Simulation summary

formula, space group, method, volume-normalized absorption cross section of a small nanosphere in water (400–700 nm) [μm²/μm³], volume-normalized absorption cross section of a small nanosphere in water (700–1350 nm) [μm²/μm³]
Ba2AgIn4Sn3, P-4m2, r²SCAN, 14, 4.9
SrNiRhP2, I-4m2, r²SCAN, 26, 9.2
Y2AgAu3, P-3m1, r²SCAN, 32, 4.9
Zr6GaBi2, P-62m, r²SCAN, 14, 4.1
LaSi3, Cmcm, r²SCAN, 15, 4.1
LaYAg3, Cmcm, r²SCAN, 36, 4.6
YCu6Au6, Immm, r²SCAN, 22, 2.8
YTiAl4, F-43m, r²SCAN, 11, 3.4
Ta2Nb3B6, Cmmm, r²SCAN, 14, 5.1
ScFe2Al10, Cmcm, r²SCAN, 9.2, 2.7
Mg4AgAu3, R-3m, r²SCAN, 7.9, 2.3
Pd2PtSn4, C2/m, r²SCAN, 16, 3.8
La3AgAl3Sn2, P-62m, r²SCAN, 13, 3.9
ScZrGa, I4mm, r²SCAN, 14, 4.9
Cu3Se8, R-3, r²SCAN, 17, 16
Mo6Cr7, R-3m, r²SCAN, 8.1, 3.1